monoclinic CaPd2P2 (space group P2/m, no. 10), neutral B_i defect, 30-atom cell, from the pure elements by HSE06 (remark: doubtful: it includes the strain energy of another functional's geometry) -> formation energy 2.23 eV
rhombohedral CrAlF6 (space group R-3, no. 148), neutral V_Al defect, 32-atom cell, from the pure elements by PBEsol -> formation energy 10.14 eV
orthorhombic In5Al2PAs6 (space group Imm2, no. 44), neutral V_As defect (site 1 of 6), 28-atom cell, from the pure elements by PET-OMat-S (machine-learned potential) -> formation energy 3.32 eV
triclinic ordered Sn0.3125Ge0.125Si0.5625 (space group P1, no. 1), neutral V_Sn defect (site 5 of 5), 32-atom cell, from the pure elements by r2SCAN -> formation energy 1.14 eV
tetragonal Y2Pt4Al3Ge (space group P-4m2, no. 115), neutral V_Al defect (4-fold site), 30-atom cell, from the pure elements by r2SCAN -> formation energy 1.91 eV
tetragonal PtPdAgAl (space group P4mm, no. 99), neutral Pd_Al defect, 32-atom cell, from the pure elements by r2SCAN -> formation energy 2.19 eV
Cs3MnI5 (space group I4/mcm), neutral I interstitial, 36-atom cell, from the pure elements by PBEsol -> formation energy 0.12 eV
AuSe6Br2 (space group P-1), neutral Au interstitial, 27-atom cell, from the pure elements by rVV10 -> formation energy 0.67 eV
trigonal Mg3Cd3STe5 (space group P3m1, no. 156), neutral V_Cd defect (next to 4 Te), 48-atom cell, from the pure elements by HSE06 (remark: doubtful: it includes the strain energy of another functional's geometry) -> formation energy 3.47 eV
trigonal Ni7Au2 (space group P-31m, no. 162), neutral V_Au defect, 27-atom cell, Au-rich by r2SCAN+rVV10 (remark: doubtful: it includes the strain energy of another functional's geometry) -> formation energy 0.36 eV
orthorhombic CaLa3Te4 (space group Cmmm, no. 65), neutral V_Ca defect, 32-atom cell, from the pure elements by optB88-vdW (remark: doubtful: it includes the strain energy of another functional's geometry) -> formation energy 1.49 eV
monoclinic BaPt4Pd8 (space group C2/m, no. 12), neutral Ar_i defect, 26-atom cell, from the pure elements by PBEsol -> formation energy 4.17 eV
tetragonal Sr2YRh4Sb3 (space group P-4m2, no. 115), neutral V_Rh defect (site 3 of 3), 30-atom cell, from the pure elements by PET-OMat-S (machine-learned potential) -> formation energy 0.93 eV
rhombohedral MgY2GeO6 (space group R-3, no. 148), neutral V_Ge defect, 40-atom cell, from the pure elements by PET-OMat-S (machine-learned potential) -> formation energy 9.71 eV
cubic Ti3Ge (space group Pm-3n, no. 223), neutral Ti_Ge defect, 32-atom cell, Ge-rich by r2SCAN+SOC -> formation energy 2.50 eV
orthorhombic ordered Si0.5Ge0.25Sn0.25 (space group I212121, no. 24), neutral V_Ge defect, 32-atom cell, from the pure elements by HSE06 (remark: doubtful: it includes the strain energy of another functional's geometry) -> formation energy 3.01 eV
cubic NbCo4Cu (space group F-43m, no. 216), neutral V_Cu defect, 24-atom cell, from the pure elements by r2SCAN -> formation energy 1.88 eV
tetragonal YGaAl6N8 (space group P-42m, no. 111), neutral Cu_i defect, 32-atom cell, from the pure elements by r2SCAN -> formation energy 5.98 eV
monoclinic La4IrPdTe2 (space group P2/m, no. 10), neutral Pd_Te defect (site 2 of 2), 32-atom cell, from the pure elements by vdW-DF2 (remark: doubtful: it includes the strain energy of another functional's geometry) -> formation energy 1.40 eV
cubic ZrZn3 (space group Pm-3m, no. 221), neutral Zn_Zr defect, 32-atom cell, Zr-rich by HSE06 (remark: doubtful: it includes the strain energy of another functional's geometry) -> formation energy 1.97 eV
monoclinic Sc6Sb5Se (space group C2/m, no. 12), neutral V_Sc defect (site 1 of 2), 36-atom cell, from the pure elements by PBEsol (remark: doubtful) -> formation energy 3.07 eV
Y2Cu3Si (space group Fmmm), neutral Si vacancy, 36-atom cell, from the pure elements by PBEsol -> formation energy 2.40 eV
orthorhombic Zr2WMoS8 (space group Pmm2, no. 25), neutral V_S defect (next to 2 Mo and 1 Zr), 24-atom cell, from the pure elements by HSE06+D3(BJ) (remark: doubtful: it includes the strain energy of another functional's geometry) -> formation energy 2.73 eV
La2RhNi3Si4 (space group P-4m2), neutral La interstitial, 30-atom cell, from the pure elements by PBEsol -> formation energy 4.84 eV